Calculated properties

r2SCAN gives a (100) film of Hf2In5 (about 10 Å thick, with Zn for the outermost In) an electronic DOS in a window of about ±0.2 eV centered on the Fermi energy of 0.727 states/eV per atom.

rMS-RPBEl gives the PtSbAs(001) surface (#198) (15.6 Å thick layer) (remark: doubtful: it includes the strain energy of another functional's geometry) an E_surf of 0.90 J/m2.

MGGAC gives the (010) surface of WRu6Al5 (Cmmm) (12.7 Å film) an electronic DOS in a window of about ±0.2 eV centered on the Fermi energy of 0.516 states/eV per atom.

PBEsol predicts that B19 PtNb has an atomic volume of 15.9 Å³ per atom.

PBEsol predicts that a neutral vacancy on the Mo sublattice (V_Mo) (8-fold site) in Ta2WMo2 intermetallic (#42) (35-atom host supercell) has an electronic DOS in a window of about ±0.4 eV centered on the Fermi energy of 0.692 states/eV per atom.

HSE06 gives the (010) surface of ZrCoSi (P21/m) (7.5 Å film) (remark: doubtful: it includes the strain energy of another functional's geometry) an E_surf of 2.58 J/m2.

PET-OMat-S (machine-learned potential) predicts that BaNiGa2 intermetallic (#63) has an atomic volume of 22.5 Å³ per atom.

r2SCAN+rVV10 predicts that a two-dimensional structure of CrSeBr (#59) (N = 2 layers) has a net magnetization of 1.00 μ_B/atom.

HSE06 gives the CaAl2Si2-type Mg2BaAs2(11-20) surface (6.7 Å thick layer) a computed direct gap E_g,dir of 1.572 eV.

PBEsol gives a (110) slab of lutetium aluminum silicide (LuAlSi) (#63) (14.7 Å thick layer) an E_surf of 1.66 J/m2.

PBEsol+D3(BJ) predicts that a neutral vacancy on the Ca sublattice (V_Ca) in calcium bismuth oxide (Ca2BiO4) (#227) (56-atom simulation cell, with respect to the elemental phases) (remark: doubtful: it includes the strain energy of another functional's geometry) has an energy of formation of 7.26 eV.

PBEsol gives Mn replacing vanadium (Mn_V) in titanium vanadium nitride (Ti4VN4) (#87) (substitution level 1/4) an electronic DOS in a window of about ±0.4 eV centered on the Fermi energy of 0.437 states/eV per atom, a spin polarization near the Fermi level of -6.03 %, a total spin moment m_s of the cell of 1.58 μ_B and a maximum local spin moment of 1.390 μ_B.

r2SCAN predicts that As replacing Se (As_Se) (next to 3 K, 2 Sr and 1 Th) in potassium strontium thorium selenide (K2SrThSe4) (#10) (substitution level 1/16) (remark: doubtful) has a maximum local spin moment of 0.571 μ_B.

PBEsol predicts that a film, in (100) orientation, of magnesium tin nitride (MgSnN2) (~9 Å thick ({10-10} of the parent hexagonal lattice)) has a lattice constant a of 5.477 Å, a lattice parameter b of 6.885 Å, an average distance from each atom to its closest neighbor of 2.010 Å and a vertical distance between the top and bottom atoms of 6.942 Å.

SCAN+rVV10 predicts that lanthanum rhodium carbide (LaRhC2) (#76) has a computed energy gap between occupied and unoccupied states of 0.000 eV.

rev-vdW-DF2 predicts that a two-dimensional structure of iron tantalum telluride (FeTaTe3) (#11) (number of layers: 1) has a net magnetization of 0.36 μ_B/atom.

r2SCAN gives a (101) slab of Nb2Ir2In intermetallic (#127) (9.6 Å thick layer) an E_surf of 2.22 J/m2.

r2SCAN gives a neutral Ir antisite on the Mg site (Ir_Mg) in MgIrRhAl intermetallic (#216) (32-atom host supercell) an electronic DOS in a window of about ±0.4 eV centered on the Fermi energy of 0.345 states/eV per atom.

HSE06 predicts that Cd replacing Ga (Cd_Ga) (site 1 of 3) in Sr2Pd3AuGa4 intermetallic (#115) (substitution level 1/16) (remark: doubtful: it includes the strain energy of another functional's geometry) has a ΔE_sub of 0.44 eV.

HSE12s gives the (10-11) surface of Nb10Ge7 (P-31m) (8.4 Å film) (remark: doubtful: it includes the strain energy of another functional's geometry) an E_surf of 2.01 J/m2.

PBEsol predicts that YScGa intermetallic (#62) has a frequency of the lowest Γ-point optical mode (negative values denote imaginary frequencies) of 78.29 1/cm.

r2SCAN predicts that RhCu2Al3 (P-3m1) has a formation energy from the elements of -0.56 eV per atom.

PBEsol gives the LuH2O2Cl(010) surface (#11) (3.5 Å thick layer) an E_vac − E_CBM of 1.91 eV.

PBEsol predicts that Co3SiGe3 (#8) has an electronic DOS in a window of about ±0.4 eV centered on the Fermi energy of 0.806 states/eV per atom and a Γ-point frequency of the computational cell's topmost phonon branch of 377.0 1/cm.

PBEsol gives the ordered Mg0.5Zn0.5O(100) surface (#115) (14.6 Å thick layer) an ionization potential of 5.62 eV.

r2SCAN gives the (11-20) surface of Ta2VO6 (P-31m) (5.2 Å film) an E_vac − E_F of 4.54 eV.

r2SCAN predicts that the (11-20) surface of Hf4AlC2Te (P-6m2) (6.7 Å film) has an E_vac − E_F of 3.64 eV.

vdW-DF2 predicts that Re replacing Si (Re_Si) in cubic CaSiO3 perovskite (#221) (substitution level 1/8) has a ΔE_sub of 4.38 eV.

PET-OMAD-S (machine-learned potential) gives the SnHfS3Se(110) surface (#44) (10.4 Å thick layer) an E_surf of 0.44 J/m2.

HSEsol predicts that a film, in (001) orientation, of Co2Ni intermetallic (approx. thickness: 10 Å, orientation: {100} (parent cubic basis), substitution: Rh for outermost Co) has a net magnetization of 1.41 μ_B/atom.

PBEsol gives the Zn3Be2SSe4(100) surface (#119) (7.6 Å thick layer) a computed direct gap E_g,dir of 2.182 eV.

When AlSb (F-43m) is measured, the band gap is 1.62 eV (cubic, 298 K). HSE06 predicts that zinc-blende AlSb has a computed largest spacing between adjacent energy levels near the Fermi level of 1.845 eV and a computed energy gap between occupied and unoccupied states of 1.845 eV.